Computed values

[DFT-HSE06] Sc2Ti2O7 (space group Fd-3m): formation energy = -3.36 eV atom⁻¹